{"compound": "Cs3Cu3As2", "space_group": "R-3m, No. 166", "method": "r²SCAN+rVV10", "energy offset between the first and second valence bands [eV]": 0.10}
{"compound": "RbNaZrBr6", "space_group": "P-31c, No. 163", "method": "r²SCAN+rVV10", "energy offset between the first and second valence bands [eV]": 0.00}
{"compound": "Rb3VTe3Se", "space_group": "R3m, No. 160", "method": "r²SCAN+rVV10", "energy offset between the first and second valence bands [eV]": 0.23}
{"compound": "Li4TlBr5", "space_group": "P3m1, No. 156", "method": "r²SCAN+rVV10", "energy offset between the first and second valence bands [eV]": 0.29}
{"compound": "Na3(SeO4)F", "space_group": "P-43m", "method": "r2SCAN", "energy offset between the first and second valence bands [eV]": 0.00}
{"compound": "TlAg2AlF6", "space_group": "R-3, No. 148", "method": "r2SCAN", "energy offset between the first and second valence bands [eV]": 0.00}
{"compound": "KMgAs", "space_group": "P4/nmm, No. 129", "method": "r²SCAN+rVV10", "energy offset between the first and second valence bands [eV]": 0.00}
{"compound": "Na4PbGe2S6", "space_group": "C2, No. 5", "method": "r2SCAN", "energy offset between the first and second valence bands [eV]": 0.75}
{"compound": "Rb8Au2O3", "space_group": "C2/m, No. 12", "method": "r²SCAN+rVV10", "energy offset between the first and second valence bands [eV]": 0.00}
{"compound": "Ag2Mg2SeO6", "space_group": "C2/m, No. 12", "method": "r2SCAN", "energy offset between the first and second valence bands [eV]": 1.03}
{"compound": "vacancy-ordered double perovskite Cs2TeBr6", "method": "r²SCAN+rVV10", "energy offset between the first and second valence bands [eV]": 0.47}
{"compound": "CaAcAsTe", "space_group": "R3m", "method": "r²SCAN+rVV10", "energy offset between the first and second valence bands [eV]": 0.00}
{"compound": "KAsSe2", "space_group": "Cc, No. 9", "method": "r²SCAN+rVV10", "energy offset between the first and second valence bands [eV]": 0.00}
{"compound": "Sr2OIF", "space_group": "Cmme, No. 67", "method": "r²SCAN+rVV10", "energy offset between the first and second valence bands [eV]": 0.27}
{"compound": "Ca4Al6CrO16", "space_group": "I-4, No. 82", "method": "r2SCAN", "energy offset between the first and second valence bands [eV]": 0.00}
{"compound": "FrRbSnO3", "space_group": "C2/c", "method": "r2SCAN", "energy offset between the first and second valence bands [eV]": 0.00}